Simulation summary

Crystal  Space group  Case  Functional  Remark  Result
a Si vacancy near the interface of SiO2 on relaxed Si0.75Ge0.25(001)  -  7.9 Å into the Si0.75Ge0.25 from interface 1, at a site bonded to 1 Ge + 3 Si  HISS  one site in one model; the same calculation in HSE06 missed its lab check  Fermi level position above the Si0.75Ge0.25 VBM where the stable charge state changes between +1 and 0 0.28 eV
β-Si3N4(0001) terminated by 6.0 OH and 6.0 NH per nm², after substitution of 0.7 OH per nm² by Br  -  A = 1.50 nm² per surface cell  rev-vdW-DF2//r2SCAN+rVV10  the starting surface has a lower form  shift of the vacuum level from the unmodified surface, relative to the potential deep in the slab -0.06 eV
transition state for diffusion of F into the Mo/Si-terminated tetragonal MoSi2(110) surface  -  the most weakly bound atom of an adsorbed layer of 5.6 F atoms/nm² (3 per cell), with the others left on the surface, between its most stable site on the surface and that 2.15 to 4.3 Å deep  rev-vdW-DF2  rough, as the saddle is mainly a motion of other atoms; the saddle leads to a state with a displaced host atom  F vibrational frequency (lower of two transverse modes, frozen lattice) 326 cm-1; frozen-host vibration frequency of the fluorine atom for the harder of its two modes transverse to the path 370 cm-1
amorphous In-Ga-Zn-O (In:Ga:Zn = 1:3:6)  -  O atom (bonded to 2 Ga and 1 Zn; 2.73 Å from the defect) at interstitial H (charge -1; as H on metal; nearest metals Zn at 1.7 Å, Ga at 1.9 Å, Zn at 2.1 Å, Ga at 2.4 Å and Zn at 2.9 Å)  r2SCAN  such values missed their lab check; a learned potential made the glass; usually not the lowest form at this charge  electric quadrupole coupling constant C_Q of the O-17 nucleus 5.63 MHz; electric field gradient asymmetry parameter 0.22
isolated N atom on unsupported graphene containing an SW(55-77) defect  -  at the penetration transition state  r2SCAN+rVV10  bonds of the sheet break open  distance from the midplane of the sheet 0.82 Å; q_Bader(N) -1.08 e; atomic magnetic moment of N, integrated over the PAW sphere 0.15 μ_B; closest N···C contact distance between guest and sheet 1.38 Å; largest atomic shift in the 2D host lattice 1.26 Å; sheet deformation energy 5.36 eV
oxygen vacancy in amorphous In–Y–O (In:Y = 5:1)  -  -  HSE06  a learned potential made the glass; not checked against measurements  SD over sites of the lowest one-hop vacancy diffusion barrier, charge state +2 0.39 eV
CH2CH* → CH2* + CH* on Rh(100)  -  -  r2SCAN+rVV10//rev-vdW-DF2  the same calculation in rev-vdW-DF2 missed its lab check  reaction barrier measured from the adsorbed reactant 1.09 eV
vitreous InGaZnO4  -  reaction Zn-O + H2S → Zn-SH + H-O of one molecule with one Zn-O bond, at one 2 Å bond picked for a low transition state, with the attacked Zn bonded to 4 O, and the leaving O to 1 Ga, 2 Zn and 1 In at angles of 111°, 120° and 122° to the bond  rev-vdW-DF2 on r2SCAN+rVV10 geometries  not checked against measurements; a learned potential made the glass; other bonds change too; the search is unsure in glasses with a metal  energy of the pre-reaction complex relative to the gas-phase molecule and the bare glass 1.87 eV
oxygen interstitial (O_i) in the vicinity of the monolayer MoS2/a-HfO2 interface  -  0.1 Å into the monolayer MoS2 from interface 1, bonded to 1 S at charge 0, bonded to 1 H + 1 Hf at charge -2  TASK  one site in one model; the defect moves or rebonds away from this site; the same calculation in HSE06 missed its lab check  trap energy above the valence band of 1L MoS2, 0/-2 transition 1.51 eV
a free-standing (110) film of 8 cation layers cut from cubic (fluorite, Fm-3m) CeO2  -  with 2 H2O taken up on each face per 42 Å² cell  r2SCAN+rVV10  not checked against measurements  surface stress f_xx (x along the 5.43 Å cell edge, tensile > 0) -0.46 N/m; absolute shear surface stress along the 5.43 Å lattice vector 0.04 N/m
MgAl2O4 spinel  Fd-3m  Ba on Al's site  DD-RSH-CAM  -  d_min(Ba–O), q = +2 2.30 Å; off-center distance of the Ba dopant, charge state +2 0.20 Å; d_min(Ba–O), q = +1 2.30 Å; off-center distance of the Ba dopant, charge state +1 0.20 Å; d_min(Ba–O), q = 0 2.30 Å; off-center distance of the Ba dopant, charge state 0 0.19 Å
Ir  Fm-3m, no. 225  (111) cleavage through a layer of interstitial N, N in the uncleaved crystal, N areal density 3.91 nm⁻², i.e. 1 per 4 primitive 2D cells, uncharged cell, interlayer spacing 2.22 Å at the cut  r2SCAN  -  N Bader charge -0.91 e; nearest N–Ir separation 1.877 Å; expansion perpendicular to the sheet 0.32 Å
gaseous Rh(acac)Cl2  -  acac: acetylacetonate  PBE0-D3(BJ)//ωB97X-D3(BJ)  -  singlet–triplet gap (E_S − E_T) 14.2 kJ/mol
sapphire (Al2O3)  -  Ge–Ge complex (Ge_Al–Ge_Al), charge 0, atom: O with 2 Al at 1.83 to 1.87 Å and 1 Ge at 1.91 Å, 1.9 Å from the defect  r2SCAN ΔSCF  such values missed their lab check  ΔBE(O 1s) vs. defect-free bulk -0.35 eV; O 1s BE shift due to initial-state effects, relative to the perfect lattice 0.17 eV; ΔE_B(O 1s) due to final-state effects (vs. the pristine host) -0.52 eV
one Mo adatom at the A step of Al(111), the step with a square microfacet  -  -  transition-state theory on RPBE with r2SCAN+rVV10's prefactor  the same calculation in r2SCAN+rVV10 missed its lab check on barriers; the adatom is metastable, as it's lower once it enters or rearranges the surface; the prefactor is assumed, and may be tenfold off; only a scale, as the barrier is under 3 kT  exchange rate per path for step descent at 25 °C 3.3e+12 s⁻¹; exchange rate per path for step descent at 100 °C 3.4e+12 s⁻¹; exchange rate per path for step descent at 250 °C 3.5e+12 s⁻¹; exchange rate per path for step descent at 400 °C 3.5e+12 s⁻¹
H-terminated diamond(111), with one H on each top C atom  -  ordered monolayer of the alkyne C20H38 (C-H* + R-C≡CH → C-CH=CHR*, R = octadecyl)  BEEF-vdW on rev-vdW-DF2 geometries  this kind of calculation missed its lab check  packing density with the lowest energy per molecule among 3.65, 4.56 and 5.21 3.65 molecules/nm²
GaN(0001), with OH on three in four of the top Ga atoms and H2O on the rest, after adsorbing 7.6 HCl per nm²  -  removal of one surface atom as NH3(g), 1.05 nm² cell  RPBE//r2SCAN+rVV10  not checked against measurements; a rebuilt layer, which a real surface needn't reach; an upper bound; the polar slab has an unscreened field; the starting surface has a lower form  E_removal (easiest site found, any ligands from the surface) 1.37 eV
gas-phase reaction Hf(CH3)2Cp2 + SiH3OSiOSiH3 → Hf(Si(CH3)(OSiH3)2)(CH3)Cp2  -  second reactant: a molecular model of a twofold Si, which is a silylene; surface modeled: silica  ωB97X-D3(BJ)  -  reaction entropy ΔS_r (298 K, 1 bar) -183.4 J/(mol K); change in zero-point energy on reaction 8.4 kJ/mol
hydroxyl-terminated hexagonal La2O3(0001) with a surface OH density of 10.0 nm⁻²  -  reaction O-H* + WF6 → O-WF5* + HF (first ligand exchange), lateral cell area of 1.20 nm²  transition-state theory on RPBE//r2SCAN+rVV10  r2SCAN+rVV10 missed its lab check on barriers; a higher saddle may lie on the way; a more strongly bound state lies off this path; other bonds change too  log10 of the rate coefficient in s⁻¹ for crossing the barrier out of the adsorbed state at 100 °C -4.2; log10 of the rate coefficient in s⁻¹ for crossing the barrier out of the adsorbed state at 200 °C -1.0; log10 of the rate coefficient in s⁻¹ for crossing the barrier out of the adsorbed state at 300 °C 1.1; log10 of the rate coefficient in s⁻¹ for crossing the barrier out of the adsorbed state at 400 °C 2.5
*SiH2 → *SiH + *H over Pt(111)  -  -  harmonic transition-state theory on optB88-vdW//rev-vdW-DF2  the same calculation in rev-vdW-DF2 missed its lab check on barriers; the saddle is mainly another motion than the bond's breaking  log10 of the forward rate constant in s⁻¹ at 200 °C 12.3; log10 of the forward rate constant in s⁻¹ at 300 °C 12.3; log10 of the forward rate constant in s⁻¹ at 400 °C 12.4; 300 °C reverse rate constant per site at unit coverages, log10(k/s⁻¹) 5.8
2H-WS2  P63/mmc  C on S's site, 2H polytype, at the measured lattice, charge -1, C3v symmetry, local vibrational mode: the 2nd highest of 2  r2SCAN  -  harmonic wavenumber 621 cm-1; harmonic LVM frequency (defect carbon as ¹³C instead of ¹²C) 598 cm-1
a Ga vacancy near the interface of pseudomorphic Al0.25Ga0.75N on GaN(0001)  -  6.2 Å into the GaN from interface 1, the Ga face, (0001), of GaN against Al0.25Ga0.75N, at a site bonded to 4 N  r2SCAN  one site in one model; shallow levels aren't counted; the defect moves or rebonds away from this site  stable charge state at the VBM of GaN 3 e; stable defect charge state at E_F = E_C of GaN -3 e
Ni(CH2CHCH2)2* → Ni(CH2CHCH2)(CH2CHCH)* + H* on Al/Ni-terminated NiAl(110) with 2.1 preadsorbed CH3CH(CH2)CH3 per nm²  -  lateral cell area: 0.94 nm²  harmonic transition-state theory on RPBE//rev-vdW-DF2  may be too fast, as any rise to the separated fragments isn't counted  decadic logarithm of the reactive sticking coefficient at 300 °C in the absence of blocking by the layer -19.2
uncovered (0001) face of titanium  -  C atom (in C5HF4O2; bonded to 2 C and O, and to Ti of the surface) of reacted hexafluoroacetylacetone (enol) (split into C5HF4O2 (on Ti), 2 × F (on Ti) and H (on Ti)), surface coverage 0.84 nm⁻²  r2SCAN on r2SCAN+rVV10 geometries  other products may be lower  Q_Bader of C (ground state) 0.70 e; atoms-in-molecules (AIM) charge on C with the core vacancy present and its charge counted -0.70 e; gain in QTAIM electron population of the adsorbate due to the core hole (exaggerates the charge transfer) 0.68